| crystal | symmetry | method | result |
|---|---|---|---|
| AuS | #12 | optB86b-vdW | mean atomic volume 21.3 A^3/atom |
| SrBiO$_3$ | #146 | AMSET without the carriers' screening of phonons (r²SCAN's bands fitted to HSE06's, with spin-orbit coupling) | AMSET electron drift mobility at T = 900 K 0.0 cm2/V·s; n-type PF_max at 900 K calculated with AMSET 0.4 μW/(cm K²); S (AMSET, n$_e$ = 10¹⁹ cm⁻³, T = 900 K) -585 μV/K; maximum n-type thermoelectric figure of merit at 900 K for an assumed κ$_L$ 0.03; μ$_e$ (AMSET, 900 K, second-best axis) 0.0 cm2/V·s; Fröhlich scattering rate for electrons in the pristine material at 900 K 2221.0 per ps |
| Li$_2$AuGa | #216 | r2SCAN | bulk modulus K 69 GPa |
| monoclinic RbTaO3 | C2/m | r2SCAN | shear modulus G 29 GPa; Young's modulus 78 GPa |